First-principles data

DD-r2SCAN run on monoclinic HfO2 (P21/c, No. 14), interstitial nitrogen atom (N_i), in its lowest form at each charge (remark: not checked against measurements) finished: lowest of the three principal elastic dipole components, charge +3, Fermi level pinned to the VBM (positive = lattice dilation) = 3.7 eV, middle eigenvalue of the elastic dipole tensor, charge state +3, EF at the valence band maximum (positive for lattice expansion) = 11.0 eV, maximum eigenvalue of the elastic dipole tensor Pij for q = +3 and EF = E_VBM (positive = expansive) = 17.9 eV
DFT-r2SCAN run on wurtzite AlN (P63mc), Ta on Al's site, in its lowest form at each charge (remark: not checked against measurements) finished: lowest of the three principal elastic dipole components, charge +1, Fermi level pinned to the VBM (positive = lattice dilation) = 6.2 eV, middle eigenvalue of the elastic dipole tensor, charge state +1, EF at the valence band maximum (positive for lattice expansion) = 9.3 eV, maximum eigenvalue of the elastic dipole tensor Pij for q = +1 and EF = E_VBM (positive = expansive) = 9.7 eV
DD-r2SCAN run on 4H-SiC (P63mc, No. 186), iron atom occupying a silicon lattice site (Fe_Si), in its lowest form at each charge (remark: not checked against measurements) finished: lowest of the three principal elastic dipole components, charge -1, Fermi level pinned to the VBM (positive = lattice dilation) = 5.7 eV, middle eigenvalue of the elastic dipole tensor, charge state -1, EF at the valence band maximum (positive for lattice expansion) = 5.7 eV, maximum eigenvalue of the elastic dipole tensor Pij for q = -1 and EF = E_VBM (positive = expansive) = 9.7 eV